First-principles data

Nb2Cr2CN in P4mm by GGA-PBEsol → single-crystal elastic constant C33 524.9 GPa, single-crystal elastic constant C44 126.2 GPa, Poisson's ratio ν$_H$ in the Hill approximation 0.260, polycrystalline longitudinal sound velocity 8.170 km/s, polycrystalline transverse sound velocity 4.651 km/s, Θ$_D$ (elastic) 690.2 K